Calculated properties

We ran HSE06 on r2SCAN+rVV10 geometries on Al- and H-doped o-ZrO₂ (Pca2₁), Al on 6.25% of cation sites and H on 3.12% of anion sites (σ = 0, Zr₃₀Al₂O₆₂H₂ SQS (one configuration), homogeneous P reversal through Pbcm, O anions traversing the metal planes) and found that its calculated energy gap (at the transition state) is 5.46 eV.
When a Ga atom (bonded to 4 O; 2.37 Å from the defect) at interstitial H (charge -1; as a hydroxyl; nearest metals Ga at 2.3 Å, Ga at 2.4 Å, In at 2.8 Å, In at 2.8 Å and Zn at 2.9 Å) in non-crystalline In–Ga–Zn oxide with [In]:[Ga]:[Zn] = 1:1:2 is calculated with LAK on r2SCAN geometries (remark: such values missed their lab check; a learned potential made the glass; it may ionize in a larger cell; metals trap two of the electrons, and in HSE06 such forms are almost never as stable as charge +1; includes a lasting rearrangement of the glass; the sign means little, as η is near 1), the ⁷¹Ga NMR quadrupolar coupling parameter C_Q is -11.4 MHz.
When an O atom (bonded to 3 In and 1 Zn; 3.35 Å from the defect) at an O vacancy (charge 0; the missing O was bonded to 4 In; nearest metals In at 1.8 Å, In at 1.9 Å, In at 2.3 Å, In at 2.8 Å and Zn at 3.8 Å) in non-crystalline In–Ga–Zn oxide with [In]:[Ga]:[Zn] = 3:1:1 is calculated with r2SCAN (remark: not checked against measurements; a learned potential made the glass; the structure isn't a minimum in HSE06; includes a lasting rearrangement of the glass; with the core hole its sign may differ), the initial-state O 1s core-level shift (CLS) from the mean O binding energy in the defect-free film is 0.71 eV and the defect-induced initial-state shift in the O 1s binding energy of the same atom is 0.14 eV.
We ran PBEsol (partly with r2SCAN force constants) + T-matrix and Boltzmann transport on a silicon-for-oxygen substitution in β-Ga₂O₃ (C2/m, monoclinic) (threefold-coordinated O site with two tetrahedral Ga neighbors, neutral charge state, Si relaxed off-center, defect concentration 1×10²⁰ cm⁻³) (remark: the same calculation in r2SCAN missed its lab check; the longest shear waves are probably too slow) and found that its average phonon-defect scattering rate at 1 THz due to the mass difference only is 0.0026 ns⁻¹.
When an O atom (neighbours Zn at 1.99 Å (which has 4 O), Zn at 2.01 Å (4 O), Zn at 2.05 Å (4 O), In at 2.17 Å (5 O); 2.59 Å from the defect) at an O vacancy (charge +2; the missing O was bonded to 1 In and 3 Zn; nearest metals Zn at 1.9 Å, Zn at 2.3 Å, In at 2.3 Å, Zn at 2.6 Å and Zn at 2.9 Å) in amorphous In-Zn mixed oxide with a molar In-to-Zn ratio of 1:2 is calculated with HSE06 on r2SCAN geometries (remark: such values missed their lab check; a learned potential made the glass), the ¹⁷O C_Q is -2.47 MHz and the asymmetry parameter of the nuclear quadrupole interaction is 0.83.
We ran HSE06 on r2SCAN geometries on an excess Ru atom in non-crystalline Sc₂O₃ (+4 charge state, Fermi level at the middle of the gap, averaged over supercells using the most stable site in each) (remark: not checked against measurements; a learned potential made the glass) and found that its solution energy relative to a free ruthenium atom is -2.09 eV.
When the carbon-silicon pair (C(O)–Si(Al)) in sapphire (Al₂O₃) (charge 0, spin 1/2, about C1 symmetry, nucleus: Si with 5 O at 1.79 to 1.99 Å and 1 C at 1.80 Å, part of the defect, 1.8 Å from the atom with the most spin) is calculated with HSE06 (remark: the isotropic part lacks core polarization), the isotropic ²⁹Si hyperfine parameter A_iso is 44.4 MHz and the b(²⁹Si) (A∥ = a + 2b) is -1.90 MHz.
When Mo migration by the vacancy mechanism in ZrSi2 (Cmcm) (on Zr's site, paired with a vacancy of Zr, axes c < a < b) is calculated with PBEsol on r2SCAN geometries (remark: not checked against measurements; an upper bound; activation energies built on it missed their lab check), the migration barrier Em (∥ [100]) is 4.92 eV, the upper limit of the migration energy within the (010) plane is 5.18 eV, the upper bound on the migration barrier for three-dimensional diffusion is 6.01 eV and the highest saddle-point energy for solute jumps, relative to the most stable solute–vacancy pair is 4.47 eV.